Simulation summary

DFT-r2SCAN predicts that PuOBr (space group P4/nmm) has a shear modulus G of 22.4 GPa, an elastic modulus (E) of 53.5 GPa, a Poisson's ratio of 0.19, a density of 8.57 g/cm^3, a bulk modulus of 14.7 GPa and a universal anisotropy index A^U of 5.8. Experiment gives it a density of 9.07 g/cm³ (tetragonal, 293 K).
r²SCAN+rVV10 predicts that Rb2S2 (space group Immm) has a shear modulus G of 5.1 GPa, an elastic modulus (E) of 13.9 GPa, a Poisson's ratio of 0.37, a density of 2.68 g/cm^3, a bulk modulus of 17.1 GPa and a universal anisotropy index A^U of 2.0. In experiments on Rb2S2 (phase not stated), the density is 2.79 g/cm³.
DFT-r2SCAN predicts that the Sr-Pt-Au compound Sr₅PtAu (space group P2₁/m) has a shear modulus G of 10.0 GPa, an elastic modulus (E) of 25.7 GPa, a Poisson's ratio of 0.29, a density of 5.04 g/cm^3, a bulk modulus of 19.6 GPa and a universal anisotropy index A^U of 1.2.
DFT-r2SCAN gives Sr2AgF8 (space group Immm) a shear modulus G of 29.0 GPa, an elastic modulus (E) of 75.0 GPa, a Poisson's ratio of 0.30, a density of 4.98 g/cm^3, a bulk modulus of 60.5 GPa and a universal anisotropy index A^U of 0.84.
DFT-r2SCAN predicts that BaMgF4 (space group Cmc21) has a shear modulus G of 34.0 GPa, an elastic modulus (E) of 86.0 GPa, a Poisson's ratio of 0.26, a density of 4.54 g/cm^3, a bulk modulus of 57.3 GPa and a universal anisotropy index A^U of 0.69. Experiment gives BaMgF4 (Cmc21) a shear modulus of 33.18 GPa (orthorhombic, 293 K, Hill average of single-crystal constants, ultrasonic pulse), a Poisson's ratio of 0.269 (orthorhombic, 293 K, Hill average of single-crystal constants, ultrasonic pulse), a density of 4.5 g/cm³ and a bulk modulus of 60.65 GPa (orthorhombic, 293 K, adiabatic, Hill average of single-crystal constants, ultrasonic pulse).
r²SCAN+rVV10 gives Y₃P₂Te (space group P6₃/mmc) a shear modulus G of 56.8 GPa, an elastic modulus (E) of 139 GPa, a Poisson's ratio of 0.22, a density of 5.12 g/cm^3, a bulk modulus of 84.1 GPa and a universal anisotropy index A^U of 0.17.
DFT-r2SCAN predicts that the nickel zinc silicide Ni₅Zn₂Si (space group I4/mmm) has a shear modulus G of 74.9 GPa, an elastic modulus (E) of 199 GPa, a Poisson's ratio of 0.33, a density of 8.52 g/cm^3, a bulk modulus of 195 GPa and a universal anisotropy index A^U of 2.0.
DFT-r2SCAN gives the Sc-Mg-Pt compound ScMg₈Pt₆ (space group R3̄) a shear modulus G of 40.9 GPa, an elastic modulus (E) of 107 GPa, a Poisson's ratio of 0.31, a density of 8.38 g/cm^3, a bulk modulus of 96.3 GPa and a universal anisotropy index A^U of 0.04.
DFT-r2SCAN gives the Ti-Pd-Cu compound Ti₅Pd₄Cu (space group Pmmm) a shear modulus G of 59.8 GPa, an elastic modulus (E) of 159 GPa, a Poisson's ratio of 0.33, a density of 7.98 g/cm^3, a bulk modulus of 156 GPa and a universal anisotropy index A^U of 1.1.
DFT-r2SCAN gives La2SbO5F (space group P21/c) a shear modulus G of 58.3 GPa, an elastic modulus (E) of 154 GPa, a Poisson's ratio of 0.32, a density of 6.80 g/cm^3, a bulk modulus of 144 GPa and a universal anisotropy index A^U of 0.43.
DFT-r2SCAN predicts that the Ba-Ca-Ni compound Ba₃CaNi (space group Pm3̄m) has a shear modulus G of 9.7 GPa, an elastic modulus (E) of 24.1 GPa, a Poisson's ratio of 0.24, a density of 3.55 g/cm^3, a bulk modulus of 15.5 GPa and a universal anisotropy index A^U of 0.05.
DFT-r2SCAN predicts that the sodium erbium selenide NaErSe₂ (space group R3̄m) has a shear modulus G of 29.5 GPa, an elastic modulus (E) of 72.3 GPa, a Poisson's ratio of 0.22, a density of 5.78 g/cm^3, a bulk modulus of 42.7 GPa and a universal anisotropy index A^U of 0.41.
DFT-r2SCAN predicts that SrPd2Ag (space group R-3m) has a shear modulus G of 33.3 GPa, an elastic modulus (E) of 88.9 GPa, a Poisson's ratio of 0.34, a density of 8.38 g/cm^3, a bulk modulus of 90.1 GPa and a universal anisotropy index A^U of 0.39.
DFT-r2SCAN predicts that La2Pd4AgAl3 (space group P-4m2) has a shear modulus G of 18.6 GPa, an elastic modulus (E) of 52.5 GPa, a Poisson's ratio of 0.41, a density of 7.38 g/cm^3, a bulk modulus of 100 GPa and a universal anisotropy index A^U of 1.0.
DFT-r2SCAN gives barylite-1O (BaBe₂Si₂O₇) a shear modulus G of 70.1 GPa, an elastic modulus (E) of 168 GPa, a Poisson's ratio of 0.20, a density of 4.01 g/cm^3, a bulk modulus of 92.7 GPa and a universal anisotropy index A^U of 0.05. When BaBe2Si2O7 (barylite) is measured, the density is 4 g/cm³.
DFT-r2SCAN gives the silver indium fluoride Ag₃InF₈ (space group P1) a shear modulus G of 9.2 GPa, an elastic modulus (E) of 25.2 GPa, a Poisson's ratio of 0.37, a density of 4.80 g/cm^3, a bulk modulus of 28.9 GPa and a universal anisotropy index A^U of 1.8.